Computed values

r²SCAN+rVV10 gives the band of the skeletal bend at W bonded to five F and O (mixed with the torsion of OH bonded to Si; one mode per cell) at the reacting site after the step O-SiMe3* + WF6 → O-WF5* + SiMe3F (earlier: SiMe3(NMe2) binds at O-H and loses NMe2 as HNMe2) on (101) surface of α-cristobalite SiO2 with 4.9 Q³ silanols/nm² (cell area 1.6 nm²) (remark: not checked against measurements; the product may have lower forms; less sure, as it couples to atoms that were held) an infrared intensity (per cell, field normal to the surface) of 0.1 km/mol.
HSE06-D3(BJ)//r²SCAN+rVV10 gives the etch step (*Si)SiF3 + Cl(g) → *Si• + SiClF3(g) (Cl• breaking the last Si-Si back bond; once the site has reacted with 2 F2) on Si(110) with one F bonded to every outermost Si atom (1.25 nm² surface cell) (remark: not checked against measurements; without the halogen atom's spin-orbit coupling) an adsorption energy before reaction (negative if bound) of -0.11 eV, a reaction energy (from the separated reactants to the separated products) of -3.39 eV and a reaction energy (from the separated reactants to the adsorbed products, before desorption) of -3.68 eV.
PBEsol + Landauer transport gives the Mn-doped Σ3 (110) twist grain boundary of bcc Mo (on Mo sites, solute coverage 1.19 atoms/nm²) (remark: the same calculation in r2SCAN missed its lab check on pure metals' clean boundaries; the functionals differ widely on the added resistance; what a magnetic solute adds depends strongly on the functional; the functionals differ on the solute's moment; may not be converged) a specific resistance of one spin channel alone (spin up) of 1.62 fΩ m² and a specific resistance of one spin channel alone (spin down) of 1.57 fΩ m².
HISS predicts that an O vacancy with added 2 H near the interface of amorphous ZrO2 on amorphous Al2O3 (0.1 Å into the amorphous Al2O3 from interface 1) (remark: one site in one model; the passivant doesn't stay bonded at the defect; includes a wider rearrangement of the stack; the same calculation in HSE06 missed its lab check) has a transition level above valence band of amorphous ZrO2 (+4/+2) of 3.76 eV.